Calculated properties

[PBEsol on HSE06 geometries] wurtzite gallium nitride, Hg_Ga, charge +1, spin 1, about Cs symmetry, nucleus: Ga with 4 N at 1.93 to 1.97 Å, 1.97 Å from the atom with the most spin: ⁶⁹Ga quadrupole coupling constant = 10.3 MHz, local spin population from Voronoi analysis = 0.002 electrons
[DD-PBE0 on HSE06 geometries] monoclinic gallium oxide, C_O–Mg_Ga complex, charge +2, spin 1/2, on the O site with 3 Ga at a mean 1.91 Å and the Ga site with 6 O at a mean 2.00 Å, about C1 symmetry, nucleus: Ga with 4 O at 1.79 to 1.95 Å, 2.59 Å from the atom with the most spin: ⁶⁹Ga quadrupole coupling constant = 39.8 MHz, local spin population from Voronoi analysis = 0.017 electrons